Computed values

TaNi<sub>12</sub>Si<sub>3</sub> in P4/mmm
functional: r2SCAN meta-GGA
average Bader volume of Ta: 11.9 Å3
average Bader volume of Ni: 10.7 Å3
average Bader volume of Si: 11.0 Å3